Compound & Symmetry & Theory & net spin moment [μB/atom] \\
\hline
KGeSb & P6₃mc & r2SCAN+rVV10 & 0.00 \\
MoI₄F₂ & I4/mmm & rev-vdW-DF2 & 0.00 \\
PbS & I4₁/amd & r2SCAN+rVV10 & 0.00 \\
Cs2AgPbBr2Cl4 & I4/mmm & r2SCAN+rVV10 & 0.00 \\
CaAl₂Si₂O₈ & P4̄ & r2SCAN meta-GGA & 0.00 \\
Y₂ZnO₄ & I4/mmm & r2SCAN meta-GGA & 0.00 \\
CsCaI₃ & Pm3̄m & r2SCAN+rVV10 & 0.00 \\
Na₂TiO₃ & R3̄ & r2SCAN meta-GGA & 0.00 \\
Pb2BrCl3 & R3m & r2SCAN meta-GGA & 0.00 \\
2H-GaS & - & vdW-DF-cx & 0.00 \\
CsI & Fm3̄m & r2SCAN+rVV10 & 0.00 \\
SrSiN2 & P21/c & r2SCAN meta-GGA & 0.00 \\
K₂LuZn₃Ge₃ & P3m1 & DFT (PBEsol) & 0.00 \\
LuAlGeO₅ & Pbam & r2SCAN meta-GGA & 0.00 \\
YNbCo₂Ge₂Si₂ & Immm & DFT (PBEsol) & 0.00 \\
ScNbOs2 & Fm-3m & r2SCAN meta-GGA & 0.00 \\
CaBeSi & P4/nmm & r2SCAN meta-GGA & 0.00 \\
Li₂HgSnSe₄ & I4̄2m & r2SCAN meta-GGA & 0.00 \\
NiRhP & P6̄2m & r2SCAN meta-GGA & 0.00 \\
YMnH8 & I-4m2 & r2SCAN meta-GGA & 0.00 \\
KMgScTe₃ & Cmcm & r2SCAN meta-GGA & 0.00 \\
glaserite-type Tl₂MoO₄ & P3̄m1 & r2SCAN meta-GGA & 0.00 \\
RaPt2 & Fd-3m & r2SCAN meta-GGA & 0.00 \\
FeIr₄ & I4/mmm & r2SCAN meta-GGA & 0.00 \\